HfPtS2Se2 [Pm], 2D form, number of layers: 2
functional: PBE0@PBE
remark: doubtful
IP: 5.96 eV